Simulation summary

## AlN, v_N, charge +3, atom: Al with 4 N at 1.83 to 2.20 Å and 3 Al at 2.64 Å, 2.6 Å from the defect
r2SCAN results
ground-state q_Bader(Al): 2.37 e
change in Al Bader charge relative to the perfect crystal: -0.03 e